First-principles data

Compound, Case, Functional, ⟨d(S-Mo)⟩ to the surface before the kick [angstrom], pre-recoil Bader charge Q_B of the S that receives the kick [e], Average QTAIM charge of the Mo atoms directly bonded to it before the impulse [e]
initially clean Mo(100) with 1.3 S atoms added per nm², "recoil ejection of S from the surface, kick along the outward normal to the S atom, which has 5 S-Mo bonds to the surface and is outermost, 0.79 nm² cell at 0 K", DFT-r2SCAN, 2.61, -0.93, 0.14